Calculated properties

crystal  space group  case  theory  remark  result
NbS  P-3m1, #164  -  WC  -  mean density of states in a window of roughly ±0.4 eV centred on EF 0.632 states/eV per atom
Sn4Pt  C2/c, #15  neutral oxygen interstitial (O_i), 30-atom simulation cell  LAK  -  mean density of states in a window of roughly ±0.4 eV centred on EF 0.264 states/eV per atom
face-centered cubic Au  -  indium on a lattice site (In_Au), 12.5% In doping  DFT-LDA  doubtful: the k-mesh, or the interpolation on it, may be too coarse  mean density of states in a window of roughly ±0.4 eV centred on EF 0.297 states/eV per atom
TiVO4  P1  -  DFT (PBEsol)  -  mean density of states in a window of roughly ±0.4 eV centred on EF 0.374 states/eV per atom; spin polarization near EF 82.09 %; maximum site-projected spin moment 0.707 μ_B
MoNbS4  Cm, #8  phosphorus-for-sulfur substitution (P_S) (site 3 of 4), sublattice concentration 1/24  optB88-vdW  -  mean density of states in a window of roughly ±0.4 eV centred on EF 0.533 states/eV per atom
TiHfSi4  Amm2, #38  gallium-for-silicon substitution (Ga_Si) (site 3 of 4), 12.5% Ga doping  vdW-DF  -  mean density of states in a window of roughly ±0.4 eV centred on EF 0.259 states/eV per atom
Al3CuPt  P3m1, #156  -  DFT (PBE)  -  mean density of states in a window of roughly ±0.4 eV centred on EF 0.214 states/eV per atom
Hf2S  P6_3/mmc, #194  neutral nitrogen interstitial (N_i), 24-atom simulation cell  WC  -  mean density of states in a window of roughly ±0.4 eV centred on EF 0.397 states/eV per atom
NbTaSe2Te2  P-6m2, #187  -  DFT (PBE)  doubtful  mean density of states in a window of roughly ±0.4 eV centred on EF 0.788 states/eV per atom
TaNb3P4  Pmm2  Zr substituting for Nb (site 3 of 3), under -1.2% of biaxial strain in the (010) plane ({100} on the underlying tetragonal axes), 1 in 12  DFT (r2SCAN)  doubtful: the average over energy may be far from the value at the Fermi level itself, and can even change the other way  mean density of states in a window of roughly ±0.4 eV centred on EF 0.308 states/eV per atom
CSi3  P3m1, #156  neutral silicon vacancy (V_Si) (next to 3 C), 36-atom simulation cell  DFT (PBEsol)  -  mean density of states in a window of roughly ±0.4 eV centred on EF 0.174 states/eV per atom
millerite (NiS)  R3m  neutral S vacancy, 30-atom cell  DFT (PBEsol)  -  mean density of states in a window of roughly ±0.4 eV centred on EF 0.553 states/eV per atom
Zr6C5N  P-31m, #162  -  DFT (r2SCAN)  -  mean density of states in a window of roughly ±0.4 eV centred on EF 0.244 states/eV per atom
NiCoFe2B4  Pm, #6  -  DFT (PBEsol)  -  mean density of states in a window of roughly ±0.4 eV centred on EF 0.564 states/eV per atom; spin polarization near EF -39.57 %; maximum site-projected spin moment 0.709 μ_B
Pt5Pd3  I4/mmm, #139  -  DFT (PBE)  doubtful  mean density of states in a window of roughly ±0.4 eV centred on EF 1.507 states/eV per atom
Ba2SbVO6  Pm, #6  -  DFT (r2SCAN)  -  mean density of states in a window of roughly ±0.4 eV centred on EF 0.121 states/eV per atom; spin polarization near EF 64.64 %; maximum site-projected spin moment 0.662 μ_B
CuZnS2  P3m1  Au substituting for Cu, under +2% of biaxial strain in the (0001) plane, 1 in 9  DFT (PBEsol)  -  mean density of states in a window of roughly ±0.4 eV centred on EF 0.493 states/eV per atom
GeSi4C  P3m1, #156  phosphorus-for-germanium substitution (P_Ge), sublattice concentration 1/4  optB88-vdW  -  mean density of states in a window of roughly ±0.4 eV centred on EF 0.150 states/eV per atom
MoWTe4  P2_1/m, #11  antimony-for-tellurium substitution (Sb_Te) (site 1 of 4), 6.25% Sb doping  PBE+D3(BJ)  -  mean density of states in a window of roughly ±0.4 eV centred on EF 0.326 states/eV per atom
Fe3C  Pnma  -  DFT (PBEsol)  -  mean density of states in a window of roughly ±0.4 eV centred on EF 0.974 states/eV per atom; spin polarization near EF -3.03 %; maximum site-projected spin moment 1.719 μ_B
WSnO4  I4_1md, #109  neutral tungsten vacancy (V_W), 24-atom simulation cell  DFT (r2SCAN)  -  mean density of states in a window of roughly ±0.4 eV centred on EF 0.201 states/eV per atom
Ir3Ge7-type Mo3Sb7  -  -  DFT (r2SCAN)  doubtful: the average over energy may be far from the value at the Fermi level itself, and can even change the other way  mean density of states in a window of roughly ±0.4 eV centred on EF 0.694 states/eV per atom
Cu2Sb  P4/nmm, #129  biaxially strained by -1.5% in the (001) plane  r²SCAN+rVV10  -  mean density of states in a window of roughly ±0.4 eV centred on EF 0.284 states/eV per atom
TaZrS4  P2/m  -  PBE+rVV10L  -  mean density of states in a window of roughly ±0.4 eV centred on EF 0.375 states/eV per atom
W4RbCsO12  F-43m, #216  -  DFT (r2SCAN)  -  mean density of states in a window of roughly ±0.4 eV centred on EF 0.497 states/eV per atom
Ti3CN2  P-3m1  -  DFT (PBE)  -  mean density of states in a window of roughly ±0.4 eV centred on EF 0.376 states/eV per atom
SnMnO3  R3c, #161  -  DFT (PBE)  not the ground state; doubtful: the average over energy may be far from the value at the Fermi level itself, and can even change the other way  mean density of states in a window of roughly ±0.4 eV centred on EF 0.108 states/eV per atom; spin polarization near EF 71.15 %
MoTiS4  P-6m2, #187  neutral sulfur vacancy (V_S) (next to 3 Mo), 24-atom simulation cell  r²SCAN+rVV10  -  mean density of states in a window of roughly ±0.4 eV centred on EF 0.275 states/eV per atom
PtAgCuIn  Pmmm  Zn substituting for Pt, 25% Zn  DFT (PBEsol)  doubtful: it relaxed to a cell whose proportions differ from the given one's by over 8%  mean density of states in a window of roughly ±0.4 eV centred on EF 0.331 states/eV per atom
La2CuO4  Cmce  neutral O vacancy (5-fold site), 28-atom cell  AM05  -  mean density of states in a window of roughly ±0.4 eV centred on EF 0.107 states/eV per atom
GaIn5N3As3  P31m, #157  germanium-for-indium substitution (Ge_In) (3-fold site), 6.67% Ge doping  DFT-LDA  -  mean density of states in a window of roughly ±0.4 eV centred on EF 0.207 states/eV per atom
AuBe5-type ZrNi5  F-43m  neutral Ni vacancy (16-fold site), 24-atom cell  DFT-LDA  doubtful  mean density of states in a window of roughly ±0.4 eV centred on EF 1.137 states/eV per atom